HfTeH2 [R3m] / PBEsol (remark: doubtful: the gap is so narrow that the bands may be crossed or inverted) / calculated band gap: 0.13 eV
Ta2MoSe4Te2 [P3m1], under uniaxial strain of -3.6% in the [11-20] direction, other dimensions fixed / HSE06 / calculated band gap: 0.00 eV
RbLi2Bi [Pmmn] / DD-RSH-CAM / calculated band gap: 1.01 eV
MgCd2S3 [P-3m1] / N12-SX / calculated band gap: 1.85 eV
LiAlTe2 [P-3m1] / DD-r2SCANH / calculated band gap: 1.32 eV
TaSc2Ru3 [P4/mmm], at the lattice parameters of TaTi2Ru3 / r2SCAN / calculated band gap: 0.00 eV
Au3SnBiSb [Cmcm] / HISS / calculated band gap: 0.00 eV
Cs3KAuI2Cl [Pm] / r2SCAN+D4 / calculated band gap: 3.70 eV
Sc3GaPb [Pm-3m] / WC / calculated band gap: 0.00 eV
Ga2PbBr6 [R3], -4.5% biaxial strain in the (0001) plane / PBEsol / calculated band gap: 2.62 eV
monoclinic WO3 [P21/c], +2% uniaxial strain along [010] / HSE06 (remark: doubtful: the cells may differ in a second way, such as a distortion that only some of them made, so their differences needn't come from the stated change) / calculated band gap: 2.66 eV [measured: unstrained WO3 (monoclinic I (γ), P21/c): band gap = 2.71 eV (quasi-cubic-like crystals, nearly equal {002}, {200}, {020} facets)]
MgTiN2 [R-3m] / HSE06 / calculated band gap: 1.30 eV
SbAsO4 [I41md], at the lattice parameters of RuAsO4 / HSE06 / calculated band gap: 1.80 eV
LuAl [Pm-3m], under uniaxial strain of +1.6% in the [001] direction, other dimensions fixed / HSE06 / calculated band gap: 0.00 eV
ordered In0.25Al0.75P0.5As0.5 [R3m], at 4 GPa / DD-PBE0 / calculated band gap: 1.85 eV
CaTlO6I [P312], on the lattice of BaTlO6I / CAM-B3LYP / calculated band gap: 5.74 eV
ordered SrZn2In0.5Ga0.5Ge [Amm2], at the lattice parameters of Sr2Zn4AlGaGe2 / HSE06 / calculated band gap: 0.00 eV
CdWN2 [P63/mmc] / HSE06 / calculated band gap: 0.00 eV
γ-InSe [R3m], -0.8% uniaxial strain along [11-20] / HSE06+D3(BJ) / calculated band gap: 1.21 eV [measured: unstrained InSe (rhombohedral, R3m): band gap = 1.32 eV (indirect)]
BeAl2Te3Se [P1] / HSE06 / calculated band gap: 2.45 eV
KNa2BN2 [I4/mmm] / DD-r2SCANH / calculated band gap: 4.53 eV
Cd2SSe [R3m], +3% biaxial strain in the (0001) plane / HSEsol / calculated band gap: 1.42 eV
Ga2AlB2N5 [R3m] / PBEsol / calculated band gap: 2.68 eV
In3Al2AsSb4 [R3m], at 1 GPa / PBEsol / calculated band gap: 0.00 eV